## bixbyite indium oxide (Ia3̄), Ti_In-Oᵢ pair, charge state 0, total spin 1/2, In site with CN = 6 (avg. In–O 2.19 Å), point group ≈ C1
DD-PBE0 on HSE06 geometries results
remark: this charge is never the stable one
total indium spin population: -0.01 electrons
total oxygen spin population: 1.05 electrons
total titanium spin population: -0.04 electrons